{"compound": "H-decorated N dangling bond with two Si neighbours near the interface of Si₃N₄ on the polar surfaces of GaN", "system": "a-Si₃N₄/GaN(000-1) N-face, interface 2, 3.4 Å into the a-Si₃N₄", "method": "r2SCAN", "remark": "one site in one model; a lower structure may be missing; not checked against measurements", "passivation energy ΔE_pass w.r.t. molecular H₂ at E_F − E_VBM = E_g/2 in GaN (< 0 if exothermic) [eV]": -1.93}
{"compound": "Ti-alloyed polar Pca2₁ Hf₀.₅Zr₀.₅O₂ with Ti on 12.5% of cation sites", "system": "(001) film, 0% biaxial strain, Hf₁₄Zr₁₄Ti₄O₆₄ SQS cell, homogeneous polarization switching with polar and spacer layers interchanged", "method": "PBEsol", "remark": "not checked against measurements", "ferroelectric switching energy barrier [meV per formula unit]": 50.3, "energy offset of the reversed-polarization state from the starting state, without dopant migration [meV per formula unit]": 0.1, "spontaneous polarisation along c, taken as half the switched charge [μC/cm²]": 53.4}
{"compound": "a single Co adatom on bare NiAl(110)", "method": "transition-state theory on r2SCAN+rVV10", "remark": "this method missed its lab check on barriers", "k_hop per path along the easiest direction (T = 25 °C) [s⁻¹]": 4800, "k_hop per path along the easiest direction (T = 100 °C) [s⁻¹]": 290000, "k_hop per path along the easiest direction (T = 250 °C) [s⁻¹]": 3e+07, "k_hop per path along the easiest direction (T = 400 °C) [s⁻¹]": 4.1e+08}
{"compound": "NiSi₂", "space_group": "#225", "system": "Ca substitutional on Ni, chemical potentials bounded by the elemental phases or spontaneous vacancy formation, competing compounds not considered", "method": "r2SCAN", "remark": "not checked against measurements", "solution energy of Ca under Ni-rich conditions, relative to bulk Ca [eV]": 5.37, "solution energy of Ca under Si-rich conditions, relative to bulk Ca [eV]": 5.03}
{"compound": "clean GaP(001)-2×4 with mixed dimers", "system": "neutral Si atom on Ga's site, 2.36 nm² cell", "method": "rev-vdW-DF2//r2SCAN+rVV10", "remark": "r2SCAN+rVV10 missed its lab check; the reference's carrier lies at the surface, so it depends on that one's depth", "surface segregation energy referenced to layer 6, negative if favored [eV]": -0.10, "segregation energy from the sixth atomic layer to the second atomic layer (a fourfold site next to one cation) (negative if favourable) [eV]": -0.35, "segregation energy from the sixth atomic layer to the second atomic layer (a fourfold site next to two cations) (negative if favourable) [eV]": -0.32, "segregation energy from the sixth atomic layer to the second atomic layer (a threefold site next to one cation) (negative if favourable) [eV]": -0.11, "layer-6-to-layer-4 segregation energy, negative values favour segregation [eV]": -0.33}
{"compound": "MoC", "space_group": "#187", "system": "diffusion of interstitial F, along the migration path, F displaces a host C atom and occupies its site", "method": "PBEsol on rescaled r2SCAN geometries", "remark": "not checked against measurements", "migration barrier for 3D diffusion without ZPE correction [eV]": 2.62, "activation energy for three-dimensional migration including r2SCAN zero-point energy [eV]": 2.62}
{"compound": "amorphous In-Ga mixed oxide with a molar In-to-Ga ratio of 2:1", "system": "O atom (neighbours In at 2.09 Å (which has 6 O), In at 2.19 Å (6 O), In at 2.20 Å (6 O), In at 2.30 Å (5 O); 2.88 Å from the defect) at an O vacancy (charge +2; the missing O was bonded to 4 In; nearest metals In at 1.8 Å, In at 2.3 Å, In at 2.5 Å, In at 2.8 Å and Ga at 3.5 Å)", "method": "LAK on r2SCAN geometries", "remark": "such values missed their lab check; a learned potential made the glass; includes a lasting rearrangement of the glass", "¹⁷O QCC (C_Q) [MHz]": -2.20, "EFG asymmetry parameter η": 0.78}
{"compound": "bare (111)-oriented iridium surface", "system": "ordered monolayer of the carboxylic acid C7HF5O2 (R-COOH → RCOO* + ½ H2, R = pentafluorophenyl), molecular coverage 3.14 nm⁻², 2 per periodic cell", "method": "optB88-vdW on rev-vdW-DF2 geometries", "remark": "not checked against measurements; noisy by about 0.05 eV", "bare-surface work function Φ_0 [eV]": 5.78}
{"compound": "diffusion of H toward the bulk at the Al/Ru-terminated RuAl(110) surface", "system": "1.3 H atoms per nm², from the lowest-energy site up to 2.15 Å below the surface to the lowest-energy site 2.15–4.3 Å below it, without tunneling", "method": "RPBE + harmonic transition-state theory on rescaled rev-vdW-DF2 geometries and vibrations", "remark": "not checked against measurements", "lg(k/s⁻¹) at 200 °C": 10.6, "lg(k/s⁻¹) at 300 °C": 11.0, "lg(k/s⁻¹) at 400 °C": 11.4}
{"compound": "Mo substituting for Si at the (131) twin boundary in C54 TiSi2", "system": "2.74 solute atoms per nm², with a the shortest axis and c the longest", "method": "LAK + Landauer transport", "remark": "the same calculation in r2SCAN missed its lab check on pure metals' clean boundaries; may not be converged", "ΔRA relative to the clean boundary [fΩ m²]": 0.37, "resistance–area product (RA) [fΩ m²]": 2.28, "R̄ [%]": 58.8, "ballistic Landauer conductance per unit area [×10¹⁵ S/m²]": 0.2584}
{"compound": "cubic TiSrO₃", "system": "Rh substitutional on Sr", "method": "r2SCAN with HSE06 band edges", "remark": "such peaks were too low in GaN", "emission peak energy for radiative electron capture in charge state +2 [eV]": 1.68}
{"compound": "surface-hydroxylated anatase TiO₂(001) (4.7 OH_t/nm²)", "system": "B atom (bonded to 3 F, and to O of the surface) of intact adsorbed BF3, coverage = 0.78/nm2", "method": "HSE06 ΔSCF on r2SCAN+rVV10 geometries", "remark": "its lab check passed, but had no case like this; the real surface's full reconstruction is left out", "BE(B 1s) relative to E_vac of the surface prior to adsorption (single-line experimental calibration) [eV]": 199.17}